Computed values

When hexagonal AlPtPdY (P-6m2, no. 187) is calculated with r²SCAN, the Drude plasma energy ħΩ_p is 4.70 eV, the rms electron group velocity at EF is 5.54 ×10⁵ m/s, the resistivity–mean free path product (ρλ) is 14.0 ×10⁻¹⁶ Ω m², the minimum plasma frequency is 3.72 eV, the largest principal value of ωp is 5.13 eV and the ρ0λ along the best axis is 12.1 ×10⁻¹⁶ Ω m². When trigonal NpNaCsBr6 (P-31c, no. 163) is calculated with HSE, the calculated Eg^dir is 3.25 eV.